{"formula": "orthorhombic Y₂AlSi₂", "sg": "Immm", "case": "(100) facet, film thickness 12.2 Å", "xc": "revPBE", "remark": "doubtful: it includes the strain energy of another functional's geometry", "surface energy σ [J m-2]": 1.30}
{"formula": "hexagonal MoN (molybdenum mononitride)", "sg": "P6₃/mmc", "case": "neutral nitrogen self-interstitial (Nᵢ), 32-atom simulation cell", "xc": "rVV10", "electronic DOS in a window of about ±0.4 eV centered on the Fermi energy [states/eV per atom]": 0.367}